| compound | system | functional | remark | initial-state contribution to the Zn 1s binding energy shift from the average over Zn atoms in the defect-free film [eV] | defect-induced initial-state shift in the Zn 1s binding energy of the same atom [eV] |
|---|---|---|---|---|---|
| amorphous-phase InGaZnO4 | Zn atom (bonded to 5 O; 2.91 Å from the defect) at interstitial H (charge -1; as a hydroxyl; nearest metals Ga at 2.7 Å, In at 2.8 Å, In at 2.8 Å, Zn at 2.9 Å and In at 2.9 Å) | DFT (r2SCAN) | not checked against measurements; a learned potential made the glass; it may ionize in a larger cell; metals trap two of the electrons, and in HSE06 such forms are almost never as stable as charge +1; without the cell's charged background, about 0.2 eV higher per unit of positive charge; with the core hole its sign may differ | 0.06 | 0.13 |